According to r²SCAN+rVV10, the band of the rock of NH2 bonded to Al (mixed with the wag of NH2 bonded to Al; rock of NH3 bonded to Al; the highest in wavenumber of 3 such; 5 modes per cell) on AlN(0001) slab with its topmost Al atoms present as 75% Al–NH2 and 25% Al–NH3 (cell area 1.0 nm²) (remark: not checked against measurements; the slab has an unscreened polarization field) has an IR intensity per cell with the field normal to the surface of 26 km/mol.

According to LDA, Al,Y-codoped polar orthorhombic (Pca2_1) Hf0.5Zr0.5O2 with Al on 3.12% and Y on 3.12% of the cation sites and compensating vacancies on 1.56% of the O sites (fully relaxed, single Hf15Zr15AlYO63 SQS) has a mean static relative permittivity at constant strain of 23.0, a static dielectric constant along the long a axis at fixed strain of 19.5, a b-axis static k value at fixed strain of 24.7 and a κ along the polar axis c (static, fixed strain) of 24.7.

At the optB88-vdW//rev-vdW-DF2 level, CO adsorbed on Rh(111) precovered with 9.9 CO per nm² (1.01 nm² cell) (remark: the same calculation in rev-vdW-DF2 missed its lab check on clean surfaces) shows a ΔE_ads (negative for stable adsorption) of -1.50 eV and an adsorption energy difference from the bare surface (positive if weaker) of 0.50 eV.

According to optB88-vdW//rev-vdW-DF2, a (1 0 0)-oriented surface of RhSi (rhodium monosilicide) (Pnma, #62) (outer planes as cut: Si/Si/Rh/Rh at depths of 0.0/0.7/1.7/1.8 Å, axes: 5.6 × 3.1 × 6.4 Å) (remark: not checked against measurements) has a surface energy σ (at mid-range chemical potentials) of 2.30 J m-2.

According to HSE06, tetragonal (P42/nmc) Hf0.5Zr0.5O2 co-doped with Al on 6.25% and Ge on 3.12% of the cation sites, with compensating vacancies on 1.56% of the O sites (fully relaxed, single Zr15Hf14Al2GeO63 SQS) (remark: not checked against measurements; the tetragonal cell is distorted, and is tetragonal only on average) has a smallest of the three pseudocubic lattice parameters of 5.051 Å, an intermediate-length cell edge in the pseudocubic setting of 5.061 Å and a maximum pseudocubic lattice parameter of 5.204 Å.

According to transition-state theory on ωB97M-V//r²SCAN+rVV10, the reaction Si-H* + SiMe3(NMe2) → Si-NMe2* + SiHMe3 (SiMe3(NMe2) = (dimethylamino)trimethylsilane) on 4H-SiC(0001) with 1 ML of H (one atop each surface Si) (0.98 nm² surface unit cell, gas-phase pressure of 10 Pa) (remark: r2SCAN+rVV10 missed its lab check on sticking probabilities; on the hexagonally stacked one of this polytype's two terraces; with estimated vibrations) has a log10 of the site-normalized net reaction rate in s⁻¹ at 150 °C, with competing channels neglected of -38.2, a log10 of the site-normalized net reaction rate in s⁻¹ at 250 °C, with competing channels neglected of -31.4, a log10 of the site-normalized net reaction rate in s⁻¹ at 350 °C, with competing channels neglected of -26.7 and a log10 of the site-normalized net reaction rate in s⁻¹ at 450 °C, with competing channels neglected of -23.4.

According to scalar-relativistic r²SCAN, an isolated neutral Sb–Bi atom pair (lowest-energy state found, with respect to the isolated atoms) (remark: not checked against measurements) has an interaction energy at a separation of 0.9 Å of 592.7 eV, an interaction energy at a separation of 1 Å of 376.5 eV and an interaction energy at a separation of 1.1 Å of 241.1 eV.

According to r²SCAN on r²SCAN+rVV10 geometries, a freestanding Al2O3 thin film with (-201) surfaces and 10 cation layers derived from the bulk θ structure (C2/m) (indices in the a, b, c = 11.8, 2.9, 5.6 Å setting, adsorbate-free) (remark: not checked against measurements) has a surface energy σ (mean of both faces) of 1.43 J m-2, an energy relative to the bulk α (corundum, R-3c) phase of 237.6 meV per cation, an energy of the crystal that it was cut from relative to the bulk α (corundum, R-3c) phase of 54.6 meV per cation and a magnitude of the vacuum-level step across the film of 0.00 eV.

According to HISS, a vacancy of Si next to a vacancy of Si in diamond cubic Si (Fd-3m) (net spin 1 μB at charge +1 and 0 μB at charge 0) (remark: may be a broken-symmetry spin state) has a total mass-weighted distortion ΔQ (+1/0) of 1.81 amu^½ Å and a largest atom displacement on changing charge state, +1/0 of 0.23 Å.

At the optB88-vdW//r²SCAN+rVV10 level, the reaction HfCl4 → HfCl3* + Cl* at a full inhibitor layer of ethanol (bound by EtOH + OH* → C2H5O* + H2O; 5.9 per nm²), less one molecule per cell, on OH-terminated amorphous HfO2 (6.7 OH nm⁻²) (1.19 nm² supercell) (remark: not checked against measurements; one patch of a glass that a learned potential made; the top may be a constrained point on the way into the layer) shows a transition-state energy relative to the separated reactants of -0.75 eV and a TS energy on the inhibited surface relative to that on the uninhibited surface, each at its best site of 1.25 eV.

At the transition-state theory on ωB97M-V//r²SCAN+rVV10 level, the reaction O-H* + Ru(tmm)(CO)3 → O-Ru(CO)3(tmm·H)* (Ru(tmm)(CO)3 = tricarbonyl(trimethylenemethane)ruthenium) at a full inhibitor layer of butylphosphonic acid (bound by BuPO3H2 + OH* → PC4H10O3* + H2O; 4.5 per nm²), less one molecule per cell, on hydroxylated (-111) surface of monoclinic ZrO2, with 4.5 bridging OH groups per nm² (1.33 nm² surface unit cell, gas-phase pressure of 10 Pa) (remark: not checked against measurements; a higher saddle may lie on the way; from a constrained structure, not a true saddle; the product can fall back, so it assumes a further step that takes 1 s; the reference layer relaxed to a lower form; the true top may be higher; with estimated vibrations) shows a log10 of the site-normalized net reaction rate in s⁻¹ at 150 °C, with competing channels neglected of -33.7, a log10 of the site-normalized net reaction rate in s⁻¹ at 250 °C, with competing channels neglected of -29.6 and a log10 of the site-normalized net reaction rate in s⁻¹ at 350 °C, with competing channels neglected of -27.0.

At the r²SCAN level, a Zn atom (with a share of the trapped electrons; neighbours O at 1.92 and 2.00 Å; nearest metal Ga at 2.34 Å; 4.21 Å from the defect) at an O vacancy holding one H (charge -1; as H on metal; the missing O was bonded to 2 Ga and 1 Zn; nearest metals Ga at 1.7 Å, Zn at 1.8 Å, Ga at 2.5 Å, Zn at 3.1 Å and Zn at 3.3 Å) in amorphous Ga-Zn oxide (Ga:Zn = 1:5) (remark: a learned potential made the glass; metals trap two of the electrons, and in HSE06 such forms are almost never as stable as charge +1) shows a s-electron gain inside the atomic sphere vs. the same atom with no defect of 0.13.

At the PBE0-D3(BJ)//ωB97X-D3(BJ) level, the gas-phase dissociative ionization e⁻ + GaMe2(OH) → GaMe2 + OH⁺ + 2 e⁻ (remark: not checked against measurements) shows a 0 K thermochemical limit for the reaction of 17.47 eV.

According to r²SCAN+rVV10, antiparallel bilayer SnSe2 with AbC AcB stacking (compressive normal stress of 8 GPa across the layers, letters run bottom to top, capital letters denote anions) (remark: not checked against measurements) has an interlayer distance between facing atomic planes of 2.410 Å, a ΔV (top vacuum − bottom vacuum) of 80.2 mV, an ω_shear (rigid layers) of 35.1 1/cm, an interlayer breathing mode of rigid layers of 57.9 1/cm, a difference in mean electrostatic potential at the atomic sites (upper layer minus lower) of 82.4 mV and an interlayer charge transfer (electrons moved from the lower to the upper layer) of -3.25 ×10¹² cm⁻².

At the a collision-limit estimate on CCSD(T)//PBE0-D3(BJ) level, the gas-phase reaction Si(NMe2)3(NEtMe) → Si(NMe2)2(NEtMe) + NMe2 (remark: not checked against measurements) shows an upper-bound log10 k(p→∞) at 200 °C, with k in s⁻¹ of -25.1, an upper-bound log10 k(p→∞) at 300 °C, with k in s⁻¹ of -17.1 and an upper-bound log10 k(p→∞) at 400 °C, with k in s⁻¹ of -11.5.

According to r²SCAN, an In atom (bonded to 5 O; 3.85 Å from the defect) at interstitial H (charge -1; as H on metal; nearest metals Ga at 1.6 Å, Ga at 2.0 Å, Ga at 2.8 Å, In at 3.2 Å and In at 3.2 Å) in indium gallium oxide (amorphous, 1 In per 1 Ga) (remark: not checked against measurements; a learned potential made the glass; usually not the lowest form at this charge; without the cell's charged background, about 0.2 eV higher per unit of positive charge; with the core hole its sign may differ) has a ΔE_B(In 1s, initial state) with respect to the pristine-film In average of 0.21 eV and a defect-induced initial-state shift in the In 1s binding energy of the same atom of 0.01 eV.

According to r²SCAN, V(O)–H(i) in α-quartz silicon(IV) oxide (P3221, #154) (defect charge of -1) has a net atomic charge from Bader analysis for one Si atom 3.5 Å from the center of the defect of 3.23 e and a net atomic charge from Bader analysis for one Si atom 4.1 Å from the center of the defect of 3.22 e.

At the B3LYP-D4/C-PCM level, the second intermediate in the aqueous cleavage of the Si-N bond of Si(NH2)2-NH in the ring Si(NH2)2NH(SiH2NH) (a cluster model of silicon nitride) by F⁻ (3 further explicit waters, etchant at 1 mol/L, associative path; at this point: adduct) shows a silicon–nitrogen separation along the bond to the leaving group of 2.173 Å, a Si–F distance to the incoming group of 1.693 Å and an angle subtended at the central atom by the added group and the leaving group of 173 °.

At the ωB97M-V/SMD//B3LYP-D4 level, the aqueous cleavage of the Ta-O bond of TaO(OH)2-OTaO(OH)2 (a cluster model of Ta2O5) by HF2⁻ with NH4⁺ (3 further explicit waters, etchant at 1 mol/L, its parts already together, a path on which the metal first binds the new group) (remark: this method missed its lab check; rough, as its top isn't a saddle; the metal has fewer neighbors than in many solids, so may react far more easily than its film; the metal may hold too few waters; ωB97M-V's barriers on metals are below measured ones; forms with a further bridge, which can be much lower, were left out) shows a Gibbs free energy barrier at 25 °C (largest rise from the reactants or any preceding minimum) of 69.3 kJ mol⁻¹ and a log10 of the pseudo-first-order Eyring rate constant per bond in s⁻¹ at 25 °C and 1 mol/L preassociated etchant of 0.7.

At the r²SCAN+rVV10 level, hexafluoroacetylacetone (enol) adsorbed on amorphous InGaZnO4 with 6.9 OH per nm² (adsorbed without dissociation, 0.86/nm²) (remark: one small patch, and a learned potential made the glass; the surface is metastable, as it has a lower form; at best metastable, as a reacted form is lower in r2SCAN+rVV10; a bond of the surface opens) shows a surface preparation energy (distortion to the adsorption geometry) of 2.76 eV, an E(adsorbate in adsorbed geometry) − E(relaxed free adsorbate) of 2.54 eV, an E_int between the deformed adsorbate and surface of -6.65 eV and a ΔE_c,nl on adsorption (nonlocal dispersion term) of -0.58 eV.

At the r²SCAN+rVV10 level, the Pt(111)/Pca2_1-Hf0.5Zr0.5O2(111)/Pt(111) junction in short circuit (6 cation planes thick, ordered alloy, fcc Pt strained to fit the film, abrupt single-domain model, polarization counted from cubic fluorite, polarized from bottom to top, with one O vacancy in the outermost layer at the bottom interface, one per 45 Å², neutral cell, planes counted from the interface that the polarization points away from) (remark: not checked against measurements; an electrode reconstructed) shows a cation–anion polar displacement along the film normal in cation plane 1 of 0.09 Å, a cation–anion polar displacement along the film normal in cation plane 2 of 0.17 Å, a cation–anion polar displacement along the film normal in cation plane 3 of 0.18 Å, a cation–anion polar displacement along the film normal in cation plane 4 of 0.18 Å, a cation–anion polar displacement along the film normal in cation plane 5 of 0.18 Å and a cation–anion polar displacement along the film normal in cation plane 6 of 0.24 Å.

According to r²SCAN+rVV10, 3-atom molybdenum cluster on the (110) surface of molybdenum (most stable horizontal arrangement) has a smallest Mo-Mo separation within the cluster of 2.59 Å, a minimum distance to surface Mo atoms of 2.41 Å, a sum of the Bader charges of the cluster atoms of -0.32 e, a cluster-projected net spin moment, Hirshfeld scheme of 0.0 Bohr magnetons and a cluster–support adhesion energy, E_adh (gas-phase cluster fixed in the adsorbed geometry as reference, positive for binding) of 12.14 eV.

According to unimolecular rate theory on r²SCAN-D4//PBE0-D3(BJ), gaseous WBr3 (partial pressure 10 Pa in 100 Pa of N2) (remark: the same calculation in ωB97M-V missed its lab check on main-group rates; a ground state's spin is unsure) has a decadic logarithm of the maximum total rate coefficient for single-step unimolecular decomposition in s⁻¹ at 100 °C of -37.3, a decadic logarithm of the maximum total rate coefficient for single-step unimolecular decomposition in s⁻¹ at 200 °C of -26.8, a decadic logarithm of the maximum total rate coefficient for single-step unimolecular decomposition in s⁻¹ at 300 °C of -20.0 and a decadic logarithm of the maximum total rate coefficient for single-step unimolecular decomposition in s⁻¹ at 400 °C of -15.3.

According to HSE06, nitrogen-for-tellurium substitution paired with a neighbouring tellurium vacancy within the same tellurium sublayer of free-standing 1L 2H-MoTe2 (remark: may be a broken-symmetry spin state; such sites, shapes and spins missed their lab check) has a total spin magnetisation (q = -2) of 1 Bohr magnetons.